Computed values

compound; space group; case; functional; remark; result
Ru; P6_3/mmc; iridium atoms randomly occupying ruthenium lattice sites, 25.0 defects per 100 lattice sites; r²SCAN on PBEsol geometries; -; "rough share of the projected density of states at the Fermi level (on Ru) 78 %; rough share of the projected density of states at the Fermi level (on Ir) 22 %"
a-Ru24Ta36C40; -; generated by melt quenching; r²SCAN on PBEsol geometries; "some light atoms bonded to each other; one sample is partly crystalline; a learned potential made the glass"; "rough share of the projected density of states at the Fermi level (on Ru) 49 %; rough share of the projected density of states at the Fermi level (on Ta) 43 %; rough share of the projected density of states at the Fermi level (on C) 8 %"
Si2V; P6_222; randomly located silicon vacancy defects (V_Si), defect concentration 18% on the Si sublattice, 12.2 per 100 sites overall, FM starting configuration; DFT-PBEsol; "the lattice partly rebuilt itself on relaxing; a cell changed shape, which a film might not allow"; "rough share of the projected density of states at the Fermi level (on V) 91 %; rough share of the projected density of states at the Fermi level (on Si) 9 %"
NiSi2; Fm-3m; copper atoms randomly occupying silicon lattice sites, 12.1 defects per 100 lattice sites, i.e. 18% of the Si sublattice; r²SCAN on PBEsol geometries; -; "rough share of the projected density of states at the Fermi level (on Ni) 58 %; rough share of the projected density of states at the Fermi level (on Si) 25 %; rough share of the projected density of states at the Fermi level (on Cu) 17 %"